Calculations on triclinic MoO6SiSr [P1] with r2SCAN yield an enthalpy of formation of -2.80 eV per atom.

With r2SCAN, we obtain for orthorhombic CuRu [Pmma] an enthalpy of formation of 0.03 eV per atom.

Calculations on trigonal FeInSn2 [P-3m1] (no spin) with r2SCAN yield an enthalpy of formation of 0.27 eV per atom.

With r2SCAN, we obtain for tetragonal CFeY [P42/mmc] an enthalpy of formation of -0.28 eV per atom.

Calculations on tetragonal Co2Pd13Ti5 [P4/m] with r2SCAN yield an enthalpy of formation of -0.56 eV per atom.

Calculations on monoclinic HfScSe5Y [P2/c] with r²SCAN+rVV10 yield an enthalpy of formation of -1.87 eV per atom.

With r2SCAN, we obtain for orthorhombic Mo4N3 [Imm2] (no spin) an enthalpy of formation of -0.46 eV per atom.

Calculations on CuPdTe3 [R-3m] (no spin) with r²SCAN+rVV10 yield an enthalpy of formation of -0.22 eV per atom.

With r²SCAN+U+rVV10, we obtain for triclinic FeO6RhS [P-1] an enthalpy of formation of -1.37 eV per atom.

With HSEsol, we obtain for orthorhombic Cu3Li7Na4SnTe9 [C2221] an enthalpy of formation of -0.79 eV per atom.

Calculations on orthorhombic Co2Ni [Cmcm] with r2SCAN yield an enthalpy of formation of -0.01 eV per atom.

Calculations on tetragonal AsAuCu2S4 [I-42m] with r²SCAN+rVV10 yield an enthalpy of formation of -0.15 eV per atom.

With r²SCAN+rVV10, we obtain for Ga2Sn2O5 [C2/m] an enthalpy of formation of -1.62 eV per atom.

Calculations on orthorhombic Au2CrO6Pt [Cccm] with r²SCAN+U yield an enthalpy of formation of -0.89 eV per atom.

With r2SCAN, we obtain for orthorhombic AsS15Sm16 [Pmmm] an enthalpy of formation of -2.29 eV per atom.

Calculations on hexagonal BeCo2Ge [P-6m2] with r2SCAN yield an enthalpy of formation of 0.13 eV per atom.

Calculations on orthorhombic Cu2Lu2O5 [Pna21] with r²SCAN+U yield an enthalpy of formation of -2.53 eV per atom.

Calculations on monoclinic Al2Fe6NbSc3 [Cm] with PBEsol yield an enthalpy of formation of -0.29 eV per atom.

With r2SCAN, we obtain for Lu2RuO6 [P2/c] an enthalpy of formation of -2.57 eV per atom.

Calculations on orthorhombic AsB3P2 [Imm2] with r²SCAN+rVV10 yield an enthalpy of formation of -0.36 eV per atom.

With r2SCAN, we obtain for Mo2CoNiPt3 [Cm] an enthalpy of formation of -0.15 eV per atom.

With r²SCAN+rVV10, we obtain for triclinic Au2CuGeP2 [P-1] an enthalpy of formation of -0.09 eV per atom.

Calculations on hexagonal CSn2 [P-6m2] (no spin) with r2SCAN yield an enthalpy of formation of 0.10 eV per atom.

Calculations on CrMoO5 [P-1] with r²SCAN+U yield an enthalpy of formation of -1.89 eV per atom.